Calculations on Ti substituting for Ta (site 3 of 3) in Ta3NbC4 [R-3m] (16.7% Ti) with PBEsol yield a density of states within about 0.4 eV of the Fermi level of 0.315 states/eV per atom. With PBEsol, we obtain for a cadmium-for-tungsten substitution (Cd_W) in tungsten monoboride (WB) [C2/c] (1/14 substitution) a density of states within about 0.4 eV of the Fermi level of 0.370 states/eV per atom. Calculations on a lead-for-niobium substitution (Pb_Nb) (5-fold site) in Nb4BaO6 [P4/mmm] (1/16 substitution) with r²SCAN+SOC yield a density of states within about 0.4 eV of the Fermi level of 0.216 states/eV per atom. With r²SCAN+SOC, we obtain for a calcium-for-molybdenum substitution (Ca_Mo) in molybdenum diarsenide (MoAs2) [C2/m] (8.33% Ca substitution) a density of states within about 0.4 eV of the Fermi level of 0.365 states/eV per atom. With PBEsol, we obtain for an yttrium-for-potassium substitution (Y_K) in TaHfK2O6 [Fm-3m] (1/8 substitution) a density of states within about 0.4 eV of the Fermi level of 0.373 states/eV per atom. With r2SCAN, we obtain for a tantalum-for-rhenium substitution (Ta_Re) in double perovskite ReCa3O6 (1/4 substitution) a density of states within about 0.4 eV of the Fermi level of 0.239 states/eV per atom, a spin polarisation near the Fermi level of 72.57 %, a net spin moment of the cell of 2 μB and a largest spin moment on one atom of 0.394 μB. With PBEsol, we obtain for a neutral iron vacancy defect (Vac_Fe) in Cu4FeS4 [I-42m] (simulation box of 36 atoms) a density of states within about 0.4 eV of the Fermi level of 0.516 states/eV per atom, a spin polarisation near the Fermi level of 28.97 %, a net spin moment of the cell of 9.691 μB and a largest spin moment on one atom of 2.728 μB. Calculations on a hafnium-for-titanium substitution (Hf_Ti) in Co3Ru3WTi [P4mm] (1/4 substitution) with r²SCAN+rVV10+SOC yield a density of states within about 0.4 eV of the Fermi level of 1.051 states/eV per atom.